Crystal, System, Theory, Remark, Transition-state N–H bond length for the bond being broken [Å], TS imaginary mode frequency with a frozen slab (absolute value) [cm-1], "Q_ads^TS (Bader, net) [e]", Zero-point energy correction to the forward activation energy [eV]
"CHCNH* → CHCN* + H*, Al/Cu-terminated θ-CuAl2(101)", -, rev-vdW-DF2, -, 1.37, 1373, -1.26, -0.21
dissociation of adsorbed N2H4 into NH2NH* and H* on Ru(10-15) carrying 0.6 p-cymene per nm², "1.69 nm² cell, cymene: p-cymene", rev-vdW-DF2, the search may have missed a lower arrangement of the layer, 1.52, 1215, -0.20, -0.24
Hf(NH)I3* → HfNI3* + H* on Hf/N-terminated HfN(100), -, rev-vdW-DF2, -, 1.55, 1370, -1.41, -0.14